First-principles data

trigonal In4NAs3 in P3m1, under 1.5 GPa
functional: r²SCAN
lowest optical-branch frequency at the BZ center (negative for an imaginary mode): 32.50 1/cm

Pb3Sn2S5 in R-3m
functional: MACE-MPA-0 (machine-learned potential)
average volume per atom: 26 Å3/atom

cubic Ta4CO3 in Pm-3m
functional: TPSS
remark: doubtful: it includes the strain energy of another functional's geometry
formation energy referenced to the Fm-3m phases of TaC and TaO: -29.56 meV atom⁻¹

frankdicksonite (barium fluoride)
functional: r2SCAN0
calculated band gap: 9.9 eV
measured: band gap = 10.59 eV (fluorite, low temperature)

CdHfN2 in R-3m, -1.6% biaxial strain in the (0001) plane
functional: PBEsol
remark: without LO-TO splitting
ω_max(Γ): 615 1/cm

wurtzite magnesium telluride, under 1 GPa
functional: mBEEF
calculated band gap: 3.6 eV
measured: MgTe (β, wurtzite, P63mc) at ambient pressure: band gap = 3.49 eV (direct)

orthorhombic CsSnH in Ama2
functional: r²SCAN
effective mass of electrons: 0.31 m₀

Mn2FeGa in F-43m, -3% biaxial strain in the (001) plane, other dimensions held
functional: r²SCAN
lowest optical-branch frequency at the BZ center (negative for an imaginary mode): 218.9 1/cm